Calculated properties

The (001) surface of Rb2Pd3Se4 (Fddd) (ending in Rb over 2 Se, from the bulk band edges) was studied in DFT-HSE06, where its ionization energy equals 4.05 eV. the Zn₄O₃S(001) surface (I4̄2m) (top layer a half-occupied layer of Zn, then OS, from the bulk band edges) was studied in DFT-r2SCAN, where its ionization energy equals 5.69 eV. the ordered Hf₀.₅Ti₀.₅O₂(110) surface (Cmmm) (top layer O, then Ti, from the bulk band edges) was studied in DFT-HSE06, where its ionization energy equals 8.53 eV. The (010) surface of Gd3BiO7 (P-1) (ending in O over O and 2 O, from the bulk band edges) was studied in DFT-HSE06, where its ionization energy equals 6.75 eV. the BaIn₂P₄O₁₄(010) surface (C2/c) (top layer a half-occupied layer of O, then a half-occupied layer of Ba, 2 P, a half-occupied layer of O and 2 O, from the bulk band edges) was studied in DFT-r2SCAN, where its ionization energy equals 6.98 eV. the ordered Sb₂Se₂.₆₂₅S₀.₃₇₅(001) surface (P1̄) (top layer 3 Se, then S and 4 Sb, from the bulk band edges) was studied in DFT-HSE06, where its ionization energy equals 5.52 eV. The (210) surface of Ba2Sr2Bi2O (I4/mmm) (ending in Ba2Sr2Bi2O over Ba2Sr2Bi2O, from the bulk band edges) was studied in DFT-HSE06, where its ionization energy equals 3.27 eV. Within DFT-HSE06, the (11-2) surface of KBe2B3O7 (C2/c) (ending in KBeO over Be, from the bulk band edges) is found to have an ionization energy of 7.68 eV. Within DFT-r2SCAN, a (0001)-oriented surface of ScInO₃ (scandium indium oxide) (R3̄) (top layer In, then 3 O, from the bulk band edges) is found to have an ionization energy of 6.40 eV. A (0001)-oriented surface of Y₂AlF₉ (yttrium aluminum fluoride) (P3̄m1) (top layer a half-occupied layer of F, then Y, from the bulk band edges) was studied in DFT-HSE06, where its ionization energy equals 12.05 eV. A (001)-oriented surface of magnesium niobate (MgNb₂O₆) (P4₂/mnm) (top layer a half-occupied layer of MgO₂, then NbO₂, from the bulk band edges) was studied in DFT-HSE06, where its ionization energy equals 6.62 eV. the monoclinic silver carbonate(111̄) surface (top layer Ag, then 2 O, from the bulk band edges) was studied in DFT-HSE06, where its ionization energy equals 5.93 eV. Within DFT-HSE06, the Na₂N₂H₁₈B₁₂(0001) surface (P3̄m1) (top layer 3 H, then N and 3 H, from the bulk band edges) is found to have an ionization energy of 6.18 eV. A (100)-oriented surface of aluminum nitride (AlN) (P4₂/mnm) (top layer AlN, then AlN, from the bulk band edges) was studied in DFT-r2SCAN, where its ionization energy equals 6.12 eV. When AlN (P63mc) is measured, the ionisation energy is 9.5 eV (air-exposed epitaxial film, unchanged after sputter and anneal, synchrotron ARUPS). The (001) surface of RbNbO3 (P-1) (ending in half a plane of Rb over Rb and O, from the bulk band edges) was studied in DFT-r2SCAN, where its ionization energy equals 4.42 eV. the TeSe₂(101̄10) surface (R3̄m) (top layer Se, then Se, Te and Se, from the bulk band edges) was studied in DFT-HSE06, where its ionization energy equals 5.59 eV. the WNa₅O₄N(110) surface (Cmc2₁) (top layer NaO, then NaO and NaWO, from the bulk band edges) was studied in DFT-HSE06, where its ionization energy equals 5.34 eV. Within DFT-r2SCAN, a (100)-oriented surface of lisiguangite (PtCuBiS₃) (top layer Bi, then Cu, 3 S, Bi, 2 Pt, Cu and 3 S, from the bulk band edges) is found to have an ionization energy of 3.36 eV. Within DFT-r2SCAN, a (101̄2)-oriented surface of potassium lanthanum hexacyanoferrate(II) (KLaFe(CN)₆) (P3̄1c) (top layer N, then N (out of C₂N), 2 C (out of C₂N) and N, from the bulk band edges) is found to have an ionization energy of 5.93 eV. the ordered ZnGeAs₀.₅P₁.₅(100) surface (C2) (top layer a half-occupied layer of AsP, then ZnGe, from the bulk band edges) was studied in DFT-r2SCAN, where its ionization energy equals 5.38 eV. Within DFT-r2SCAN, the K₂In₂B₂P₄O₁₈H₂(120) surface (P1̄) (top layer O, then O and O, from the bulk band edges) is found to have an ionization energy of 8.36 eV. A (010)-oriented surface of BCBF (BaCa(BO₃)F) (Cm) (top layer O, then CaF, from the bulk band edges) was studied in DFT-r2SCAN, where its ionization energy equals 5.81 eV. the Ba(ClO₄)₂·3H₂O(0001) surface (P6₃/m) (top layer O, then 3 O, from the bulk band edges) was studied in DFT-r2SCAN, where its ionization energy equals 8.17 eV. The (010) surface of Nd2CoMnO6 (P21/c) (ending in O over O and Nd, from the bulk band edges) was studied in DFT-HSE06 (remark: 4f levels left out), where its ionization energy equals 6.37 eV. The (10-2) surface of C3H5LiO4 (P21/c) (ending in half a plane of H over LiO, from the bulk band edges) was studied in r2SCAN+rVV10, where its ionization energy equals 6.53 eV. Within DFT-HSE06, the Na₂CuV₂O₄F₆·2H₂O(211̄) surface (P2₁/c) (top layer O₂F₂, then OFH, from the bulk band edges) is found to have an ionization energy of 8.30 eV. Within DFT-r2SCAN, a (001)-oriented surface of AgPdF₆ (silver palladium fluoride) (P1̄) (top layer a half-occupied layer of Ag, then 3 F, from the bulk band edges) is found to have an ionization energy of 8.32 eV. Within DFT-r2SCAN, a (101̄1)-oriented surface of tungsten trioxide (WO₃) (R3̄c) (top layer a half-occupied layer of O, then O and W, from the bulk band edges) is found to have an ionization energy of 9.22 eV. A (110)-oriented surface of MnNbF₆ (manganese niobium fluoride) (P1̄) (top layer F, then 2 F, from the bulk band edges) was studied in DFT-HSE06, where its ionization energy equals 6.22 eV. The (100) surface of Sr2Ni(PO4)2 (P21/c) (ending in O over Sr, from the bulk band edges) was studied in r2SCAN+U, where its ionization energy equals 5.66 eV. the Sr₃NF₃(210) surface (Pm3̄m) (top layer a half-occupied layer of SrF₂, then Sr₂NF, from the bulk band edges) was studied in DFT-r2SCAN, where its ionization energy equals 2.41 eV. the ordered In₀.₇₅Al₀.₂₅Sb(210) surface (P4̄3m) (top layer Sb, then InAl, from the bulk band edges) was studied in r2SCAN+rVV10, where its ionization energy equals 4.51 eV.